With r2SCAN, we obtain for KLa5V2O13 (C2/m) a bulk modulus of 99 GPa.